Calculated properties

crystal & system & theory & remark & initial-state contribution to the Ga 1s binding energy shift from the average over Ga atoms in the defect-free film [eV] & initial-state gallium 1s core-electron binding energy minus that of the same atom without the defect [eV] \\
\hline
a-InGaO (In:Ga = 1:5) & Ga atom (bonded to 4 O; 2.39 Å from the defect) at an O vacancy with one H 4.1 Å away (charge +1; as H on metal; the missing O was bonded to 3 Ga; the metals nearest to the vacant site are Ga at 2.2 Å, Ga at 2.6 Å, Ga at 2.9 Å, Ga at 3.1 Å and Ga at 3.1 Å) & r²SCAN & not checked against measurements; a learned potential made the glass; without the cell's charged background, about 0.2 eV higher per unit of positive charge; with the core hole its sign may differ & -0.19 & -0.27 \\
Ga$_{2}$O$_{3}$ in the amorphous phase & Ga atom (bonded to 4 O; 2.97 Å from the defect) at an O vacancy (charge 0; the missing O was bonded to 3 Ga; nearest metals Ga at 2.1 Å, Ga at 2.1 Å, Ga at 2.3 Å, Ga at 3.0 Å and Ga at 3.2 Å) & r²SCAN & not checked against measurements; a learned potential made the glass; with the core hole its sign may differ & 0.27 & -0.21 \\
InGaZnO$_{4}$ in the amorphous phase & Ga atom (bonded to 4 O; to 5 O without the defect; 2.43 Å from the defect) at an O vacancy (charge +2; the missing O was bonded to 2 Ga and 1 Zn; nearest metals Zn at 2.1 Å, Ga at 2.4 Å, Zn at 2.9 Å, Ga at 2.9 Å and In at 3.1 Å) & r²SCAN & not checked against measurements; a learned potential made the glass; without the cell's charged background, about 0.2 eV higher per unit of positive charge; with the core hole its sign may differ & 0.24 & 0.14 \\
non-crystalline In–Ga–Zn oxide with [In]:[Ga]:[Zn] = 1:2:1 & Ga atom (neighbours O at 1.90, 1.92, 2.06 and 2.12 Å; H at 1.60 Å; nearest metal Zn at 2.86 Å; 1.6 Å from the defect) at interstitial H (charge -1; as H on metal; nearest metals Ga at 1.6 Å, In at 2.1 Å, Zn at 2.9 Å, Zn at 3.4 Å and Zn at 3.4 Å) & r²SCAN & not checked against measurements; a learned potential made the glass; usually not the lowest form at this charge; includes a lasting rearrangement of the glass; without the cell's charged background, about 0.2 eV higher per unit of positive charge; with the core hole its sign may differ & 0.35 & 0.21 \\